Computed values

[B2GP-PLYP-D3(BJ)//ωB97X-D3(BJ)] gas-phase dissociative ionization e⁻ + BF3(SMe2) → BF3⁺ + Me2S + 2 e⁻ (remark: not checked against measurements): thermodynamic threshold (T = 0 K) = 15.84 eV
[r2SCAN+rVV10] amorphous SiO2 with a surface OH density of 4.1 nm⁻², reaction O-H* + SiH(NMe2)3 → O-Si(NMe2)3* + H2 (first ligand exchange), lateral cell size 1.45 nm² (remark: not checked against measurements; includes a rearrangement after desorption; one patch of a glass that a learned potential made): ΔE for desorption of the volatile product = -0.13 eV
[HSE06 on r2SCAN+rVV10 geometries] freestanding (110)-oriented tetragonal HfO2 (P42/nmc) thin film with a thickness of 6 cation layers, reference cell for hkl: 3.6 × 3.6 × 5.2 Å, adsorbate loading per face: 2 HCl per 26 Å² (remark: not checked against measurements; it may have no barrier to the lower form; sensitive to the arrangement of H; only metastable; the k-mesh can miss a band edge): mean ionization potential (IP) of the top and bottom surfaces = 8.68 eV, EA (average of both surfaces) = 3.37 eV, calculated band-gap energy (counting any surface states) = 5.3 eV
[PBE0-D3(BJ)] gas-phase reaction GaH3(SMe2) → GaH3 + Me2S: d(Ga-S) to the leaving ligand in the reactant = 2.481 Å, total Wiberg-Mayer bond order to the leaving ligand = 0.53, inverse compliance constant of the breaking bond = 63 N/m, q_Bader(LG), reactant (LG = leaving group) = 0.13 e, D_e (frozen fragment geometries) = 98 kJ/mol
[GGA-PBEsol] Cu (copper) in Fm-3m, cubic, adsorbed H* on the (111) facet, unreconstructed stepped (332) surface, 11.7 Å wide terraces, close-packed B steps with triangular microfacets, one H at the terrace center every 7.6 Å parallel to the step, each bound to 2 terrace Cu: vertical distance above the unrelaxed terrace plane = 1.05 Å, nearest H–Cu separation = 1.65 Å
[B3LYP-D4/C-PCM] intermediate in the aqueous cleavage of the Si-Si bond of SiH2(OH)-Si(SiH3)(GeH3)2 (a cluster model of SiGe) by OH⁻, 3 further explicit waters, etchant at 1 mol/L, direct path with no adduct; at this point: with the bond broken and a new group on the center: interatomic distance r(Si-Si) for the bond to the departing group = 4.141 Å
[r²SCAN] amorphous InGaZnO4, O atom (bonded to 3 Ga; to 1 In and 2 Ga without the defect; 3.24 Å from the defect) at interstitial H (charge -1; as a hydroxyl; nearest metals In at 2.6 Å, Zn at 2.6 Å, Ga at 2.7 Å, Ga at 2.8 Å and In at 3.0 Å) (remark: such values missed their lab check; a learned potential made the glass; metals trap two of the electrons, and in HSE06 such forms are almost never as stable as charge +1; includes a lasting rearrangement of the glass): C_Q(¹⁷O) = 5.19 MHz, electric-field-gradient (EFG) asymmetry η = 0.85
[r2SCAN+rVV10] pyridine adsorbed on a free monolayer of MoS2, adsorbed as the whole molecule, 0.72 per square nanometre (remark: not checked against measurements): adsorption energy (negative if bound) = -0.47 eV
[PW6B95-D3(BJ)//ωB97X-D3(BJ)] gas-phase ligand-exchange reaction TaF5 + SiH(CH3)3 → TaHF4 + SiF(CH3)3 (remark: not checked against measurements): singlet TS enthalpy relative to isolated reactants (T = 298 K) = 41.3 kJ/mol
[detailed balance with unit sticking on optB88-vdW//rev-vdW-DF2] SiCl3CH3 adsorbed on RhSi(011) (MnP type, b < a < c setting) with Si termination (remark: the same calculation in rev-vdW-DF2 missed its lab check on binding energies): base-10 logarithm of the desorption rate constant in s⁻¹ at 200 °C = 10.4, base-10 logarithm of the desorption rate constant in s⁻¹ at 300 °C = 11.3, base-10 logarithm of the desorption rate constant in s⁻¹ at 400 °C = 11.9
[ωB97M-V//ωB97X-D3(BJ)] gaseous GaCl(OH)2, name: chlorodihydroxogallium: energy change on structural relaxation of the cation after vertical ionization = -0.82 eV
[rev-vdW-DF2 on r2SCAN+rVV10 geometries] one Nb atom on free-standing graphene with a single C vacancy whose 3 rim atoms are replaced by N (remark: the same calculation in r2SCAN+rVV10 missed its lab check; the saddle is unconfirmed): saddle-point energy for permeation relative to the free atom = -4.04 eV, transition-state energy for passing through the sheet, relative to an adatom on the pristine sheet = -2.57 eV
[detailed balance with unit sticking on optB88-vdW//rev-vdW-DF2] CpH adsorbed on Mo(110) (remark: the same calculation in rev-vdW-DF2 missed its lab check on binding energies): base-10 logarithm of the desorption rate constant in s⁻¹ at 200 °C = -7.2, base-10 logarithm of the desorption rate constant in s⁻¹ at 300 °C = -2.8, base-10 logarithm of the desorption rate constant in s⁻¹ at 400 °C = 0.3
[B3LYP-D4/C-PCM] second transition state for Si–Ge bond cleavage by aqueous F⁻ in the SiGe cluster model Si(GeH3)2F-GeH3, 3 further explicit waters, etchant at 1 mol/L, associative path; at this point: Si-Ge breaks: length of the Si–Ge bond to the leaving group = 3.134 Å, imaginary-mode frequency ν_i (magnitude) = 82 1/cm
[RPBE] Ni diffusion along the Σ9 (114)[1-10] symmetric tilt grain boundary in bcc W (remark: the same calculation in r2SCAN missed its lab check): ΔE_seg (reference: most stable solute site in bulk W, negative = segregation favored) = -1.44 eV
[r2SCAN+rVV10] a-MgSiO3, reaction Mg-O + H2O → Mg-OH + H-O of one molecule with one Mg-O bond, at one 2.35 Å bond picked as typical, with the attacked Mg bonded to 6 O, and the leaving O to 1 Si and 3 Mg at angles of 79°, 113° and 126° to the bond, before the molecule comes (remark: a learned potential made the glass): net Bader charge of the magnesium atom under attack = 1.70 e, leaving O Bader charge = -1.65 e
[B3LYP-D4/C-PCM] oxidation of the Ge–Ge bond in the germanium cluster model Ge(GeH3)(OH)2–GeH3 by ClO⁻ in aqueous solution, with 3 extra water molecules treated explicitly, 1 mol L⁻¹ etchant, oxidation via a multistep mechanism (remark: this method missed its lab check; ωB97M-V's barriers for Ge and SiGe are far above those from measured etch rates): Gibbs free energy increase at 25 °C between the two points that define the ωB97M-V barrier = 64.0 kJ/mol
[rev-vdW-DF2] van der Waals heterostructure of monolayer MoS2 on polar monolayer Al2Se3 (α-In2Se3 structure), 2×2 on √3×√3 R30°, polar layer lattice-matched by strain and polarized away from MoS2, contact on its octahedral side (remark: not checked against measurements): valence band edge E_v relative to the vacuum above the top surface = -6.163 eV, CB edge position vs. top vacuum level = -5.017 eV
[LAK on r2SCAN geometries] amorphous In-Ga oxide (In:Ga = 1:1), Ga atom (bonded to 4 O at 1.81 to 1.87 Å), defect-free, quenched sample 4 (remark: such values missed their lab check; a learned potential made the glass): ⁷¹Ga quadrupolar coupling constant C_Q = -12.1 MHz
[GGA-PBEsol] Ta (elemental tantalum) in Im-3m, cubic, exchange of a solute Ni atom with a neighboring Ta vacancy, jump vector (0.5, 0.5, 0.5) in fractional coordinates, jump length 2.86 Å (remark: not checked against measurements): activation barrier for the jump = 0.96 eV
[r2SCAN+rVV10] GaN(0001), with three Cl for every four top Ga atoms, etch step *GaCl2 + *N + HF(g) + HF(g) → *GaCl2-F + *N-H + HF(g) (HF splitting its H-F bond over GaCl2 and N, with a second HF as the proton's relay), A = 1.05 nm² per surface cell (remark: not checked against measurements; a higher saddle may lie on the way; other bonds change too; the polar slab has an unscreened field; the product isn't quite the equation's; the saddle covers only a later part of the step; the saddle covers only part of the step): E_TS − E_intermediate for the reverse step = 0.78 eV
[r2SCAN+rVV10] bare Ag(111): E_vac − E_F = 4.5 eV
[LAK on r2SCAN geometries] amorphous In-Zn oxide (In:Zn = 1:1), In atom (bonded to 5 O and 1 H; to 6 O without the defect; 2.14 Å from the defect) at an O vacancy holding one H (charge +1; as H on metal; the missing O was bonded to 3 In and 1 Zn; nearest metals Zn at 2.0 Å, In at 2.2 Å, In at 2.2 Å, In at 2.7 Å and Zn at 3.3 Å) (remark: such values missed their lab check, which had only other elements; a learned potential made the glass): ¹¹⁵In quadrupole coupling C_Q (eQV_zz/h) = -96 MHz
[HSE] c-elemental silicon, substitutional indium dopant neighboring an interstitial oxygen atom (In_{Si}–O_{i}), charge 0, spin 1/2, about Cs symmetry, nucleus: Si with 4 Si at 2.35 to 2.36 Å, 5.82 Å from the atom with the most spin (remark: the isotropic part lacks core polarization): ²⁹Si A-tensor principal component of least magnitude = -12.1 MHz, intermediate-magnitude principal value of the ²⁹Si hyperfine tensor = -13.6 MHz, largest-magnitude principal component of A(²⁹Si) = -28.4 MHz